First-principles data

Tl₃InH₄S₄ in P1, no. 1 by r²SCAN+D3(BJ) -> enthalpy of formation -0.25 eV per atom
LuCoZn in Imma, no. 74, lattice fixed to that of ScCoZn by MGGAC -> average DOS within approximately ±0.2 eV of the Fermi level 0.519 states/eV per atom
Ga₂GeTe in I4̄2d, no. 122 by DFT (r2SCAN) -> average electron effective mass 0.04 m_e
MgYNO in P4/mmm, no. 123 by MACE-MPA-0 (machine-learned potential) -> elastic stiffness coefficient c44 115.8 GPa, Poisson's ratio (Hill) 0.205, polycrystalline longitudinal sound velocity 8.119 km/s, speed of sound (shear waves, polycrystal) 4.948 km/s, ΘD (elastic) 696.8 K
RbGeSbBr₆ in P312, no. 149, +2% [0001] uniaxial strain by DFT (r2SCAN) (remark: without LO-TO splitting) -> top zone-centre optical mode 188 cm-1
Ti4GaSnN2 in P-6m2 by DFT (PBEsol) -> enthalpy of formation -1.28 eV per atom
MgGa₂TeSe₃ in P1, no. 1 by DFT (r2SCAN) -> hole conductivity effective mass (directional harmonic mean) 0.441 m_e, VRH shear modulus G 19.68 GPa, Young's modulus (Voigt–Reuss–Hill average) 49.89 GPa, max. Γ phonon freq. (computed cell) 277.9 cm-1, energy of mixing ΔE_mix (reference states: MgGa₂Te₄ and MgGa₂Se₄, both in space group I4̄) 10.13 meV per atom, Poisson's ratio (Hill) 0.267
YSbS₃ in P2₁/m, no. 11 by AK13 -> average electron effective mass 0.77 m_e
KZn₂BO₃Cl₂ in R32, no. 155, (0001) plane strained biaxially by +1.5%, remaining dimensions unchanged by SevenNet-l3i5 (machine-learned potential) -> strain-induced change in total energy 3.567 meV per atom, half-trace of the in-plane stress tensor (compression negative) 1.723 GPa
VZrCN in R3̄m, no. 166 by DFT (PBEsol) -> incompressibility 280 GPa
Ba2Ni2SnSbGe4 in Amm2 by HSE03+SOC -> volume 22.1 Å³ per atom
BaLaTeS in C2/m, no. 12 by hybrid DFT (HSE06) -> incompressibility 50 GPa